First-principles data

Cl at the Σ19 symmetric tilt GB with boundary plane (116) and tilt axis [1-10] in bcc Mo, interstitial occupancy, solute areal density of 1.63×10¹⁴ cm⁻²
functional: r2SCAN meta-GGA
d_min(Cl-Mo): 2.41 Å
Bader partial charge on the Cl solute: -0.88 e
normal expansion relative to the clean grain boundary: 0.14 Å